{"compound": "monoclinic HfO2", "space_group": "P21/c", "system": "C on O's site, in its lowest form at each charge", "method": "DFT-HSE06", "remark": "the supercell may bias an open shell's anisotropy; its two charges lie on unlike sites or axes; not checked against measurements", "(+1/-2) charge transition level above the VBM at -1.5% hydrostatic volume change [eV]": 3.020, "(+1/-2) charge transition level above the VBM at +1.5% hydrostatic volume change [eV]": 2.946, "defect level E(+1/-2) − E_v, (001) biaxial strain of -2% [eV]": 3.062, "defect level E(+1/-2) − E_v, (001) biaxial strain of +2% [eV]": 2.952, "(+1/-2) charge transition level above the VBM at -1% strain under uniaxial stress along [100] [eV]": 3.015, "(+1/-2) charge transition level above the VBM at +1% strain under uniaxial stress along [100] [eV]": 2.941}